First-principles data

Calculations on orthorhombic Li3TiF8 (Cmcm) with r²SCAN yield an effective mass of electrons along the crystallographic c axis of 4.9 m₀ and an effective electron mass in the b direction of 23 m₀.

Calculations on orthorhombic Mg2Ir3Sn (Cmmm) with r²SCAN yield a K_0 of 180 GPa.

With r²SCAN, we obtain for tetragonal Ni15PdGe4 (P4/mmm) a net magnetization of 0.22 T and a spin polarization P at the Fermi energy of -66 %.

Calculations on tetragonal Cr3RhIr4 (I4/mmm) with r²SCAN yield a K_0 of 257 GPa.